We ran r2SCAN+rVV10 on RuO4 adsorbed on a full inhibitor layer of butyl(dimethylamino)dimethylsilane (bound by SiMe2(nBu)(NMe2) → SiC8H20N* + ½ H2; 1.3 per nm²) on clean (111) surface of copper (lateral cell area: 1.48 nm²) and found that its closest approach of the molecule's O to any surface Cu atom is 1.97 Å, its precursor Ru height above the top non-hydrogen atom of the undisturbed layer is -2.2 Å and its net Bader charge of the adsorbed molecule is -2.14 e.